First-principles data

crystal, space group, case, method, work function [eV]
Ba4Nb14O23, Cmmm, "(010) surface, ending in Ba2NbO4 over Nb4O5 and Ba2NbO4", r2SCAN, 1.40
Ca2ZnSi3, Fmmm, "(010) surface, ending in 1.5 Ca (out of 2 Ca) over ZnSi3", r2SCAN, 3.15
alpha-Ti2Se, -, "(100)-oriented surface, Se termination above TiSe", r2SCAN, 3.90
Ca13Al14, "C2/m, No. 12", "(001)-oriented surface, half a layer of Ca termination above Al", r2SCAN, 3.12
SrAuZn2Al, "Imm2, No. 44", "(112)-oriented surface, Zn termination above SrZnAl", r2SCAN, 3.48
Nb5Ge3, I4/mcm, "(112) surface, ending in Ge over 2 Nb", r2SCAN, 4.28
SrFeCoGe2, "I-4m2, No. 119", "(103)-oriented surface, Co termination above Ge", r2SCAN, 3.81
BiPdSe, "P213, No. 198", "(111)-oriented surface, half a layer of Se termination above Bi", r2SCAN, 4.78
marcasite-type RuSb2, Pnnm, "(001) surface, ending in half a plane of RuSb2 over RuSb2", r2SCAN, 4.52
4H-BaRuO3, -, "(10-10)-oriented surface, Ba2O2 termination above 2 O", r2SCAN, 2.12
Fe2MnGa, "P4/mmm, No. 123", "(100)-oriented surface, FeMn termination above FeGa", r2SCAN, 3.92
alpha-MgPd3, I4/mmm, "(101) surface, ending in Pd over Mg, Pd and Pd", r2SCAN, 4.29
YPd, "Cmcm, No. 63", "(110)-oriented surface, Y termination above Pd", r2SCAN, 2.54
GaCr4S8, F-43m, "(311) surface, ending in Cr over 2 S (out of 3 S) and Cr", r2SCAN, 4.92
Y4PdGa12, "Im-3m, No. 229", "(110)-oriented surface, 2 Ga termination above Y2PdGa2", r2SCAN, 4.32
Hf2Co3Si4, "Pbcn, No. 60", "(001)-oriented surface, Hf termination above Si", r2SCAN, 3.22
CrRhSnO6, "P42nm, No. 102", "(001)-oriented surface, half a layer of CrO2 termination above RhO2", r2SCAN, 6.16
Nb3SiC, "Cmcm, No. 63", "(130)-oriented surface, Si termination above Nb", r2SCAN, 4.33
Ti2Cu3, I4/mmm, "(103) surface, ending in Cu over Ti, Cu and Cu", r2SCAN, 4.02
La2Pd4Pt2B, "I4/mmm, No. 139", "(110)-oriented surface, Pd termination above 2 La", r2SCAN, 3.16
Ti3AuAl2, "Cmmm, No. 65", "(001)-oriented surface, 3 Ti termination above AuAl2", r2SCAN, 4.13
ordered Zr0.75Ti0.25N, "Pm-3m, No. 221", "(110)-oriented surface, half a layer of Zr2N2 termination above ZrTiN2", r2SCAN, 2.22
SrSb2, "P21/m, No. 11", "(10-2)-oriented surface, Sb termination above SrSb", r2SCAN+rVV10, 3.44
Ca4PdGa3, "Pmm2, No. 25", "(010)-oriented surface, Ca2Ga2 termination above Ca2PdGa", r2SCAN, 3.16